| Formula | Space group | System | Functional | Remark | Result |
|---|---|---|---|---|---|
| Ga4In2P3Sb3 | Pmm2, orthorhombic | neutral Ga vacancy defect (next to 4 P), 24-atom simulation cell | DFT-PBEsol | - | N(E) within ~0.4 eV of E_F 0.251 states/eV per atom |
| AlCoIr2 | P-3m1, trigonal | Ni on the Co site, site fraction 1/8 | DFT (LDA) | - | N(E) within ~0.4 eV of E_F 0.908 states/eV per atom; degree of spin polarisation around E_F 1.01 %; total spin moment m_s of the cell 0.762 μB; largest atomic spin magnetic moment 1.651 μB |
| Al2EuGa2 | I4/mmm, tetragonal | - | DFT-r2SCAN | - | N(E) within ~0.4 eV of E_F 0.588 states/eV per atom; degree of spin polarisation around E_F 51.57 %; largest atomic spin magnetic moment 6.515 μB |
| AlNi | R-3m, rhombohedral | neutral Ni on the Al site, 32-atom simulation cell | DFT-r2SCAN | - | N(E) within ~0.4 eV of E_F 0.524 states/eV per atom |
| Hf3Se8W | Pmm2, orthorhombic | - | rev-vdW-DF2 | - | N(E) within ~0.4 eV of E_F 0.397 states/eV per atom |
| Al5Cu2Ni2Pt | P3m1, trigonal | - | DFT-r2SCAN | - | N(E) within ~0.4 eV of E_F 0.297 states/eV per atom |
| Li2MnCoAs2 | P-4m2 | - | DFT-PBE | doubtful | N(E) within ~0.4 eV of E_F 0.556 states/eV per atom; degree of spin polarisation around E_F -4.02 %; largest atomic spin magnetic moment 2.380 μB |
| CsCl-type IrLu | - | - | DFT (LDA) | doubtful: the average over energy may be far from the value at the Fermi level itself, and can even change the other way | N(E) within ~0.4 eV of E_F 0.379 states/eV per atom |
| CdPbSnTe3 | P3m1, trigonal | neutral Pb interstitial, 24-atom simulation cell | DFT-PBEsol | - | N(E) within ~0.4 eV of E_F 0.251 states/eV per atom |
| NbS4Se2Sn2 | P3m1, trigonal | neutral S on the Se site (next to 3 Nb), 36-atom simulation cell | DFT-r2SCAN | - | N(E) within ~0.4 eV of E_F 0.234 states/eV per atom |
| GeSn | Pm, monoclinic | - | DFT (LDA) | - | N(E) within ~0.4 eV of E_F 0.106 states/eV per atom |
| Te4TiW | - | free-standing 2D crystal | WC | - | N(E) within ~0.4 eV of E_F 0.762 states/eV per atom |